formula  space group  theory  calculated bandgap [eV]
Sr2MgPt2Sn3  Cm  HSE  0.00